formula & case & method & remark & ΔH_298 with respect to the isolated reactants [kJ/mol] \\
\hline
reactant-complex minimum on the gas-phase potential energy surface for MoOCl4 + Si(CH3)(OSiH3)3 → MoO(CH3)Cl3 + SiCl(OSiH3)3 & singlet; second reactant: a molecular model of a methyl; surface modeled: a low-k organosilicate & PBE0-D3(BJ)//ωB97X-D3(BJ) & not checked against measurements & -36.0 \\
reactant complex of the gas-phase abstraction Pt(MeCp)(CH3)3 + NH2 → Pt(cyclo[C(CH2)CHCHCHCH])(CH3)3 + NH3 & doublet state & r2SCAN-D4//ωB97X-D3(BJ) & not checked against measurements & -10.2 \\
pre-reaction complex of the gas-phase ligand exchange Rh(CH2CHCH2)3 + AlH(CH3)2 → RhH(CH2CHCH2)2 + Al(CH2CHCH2)(CH3)2 & spin multiplicity 1 & ωB97M-V//ωB97X-D3(BJ) & not checked against measurements & -48.0 \\
the product complex of the gas-phase ligand exchange BBr3 + AlCl3 → BBr2Cl + AlBrCl2 & singlet & PBE0-D3(BJ)//ωB97X-D3(BJ) & not checked against measurements & -46.8 \\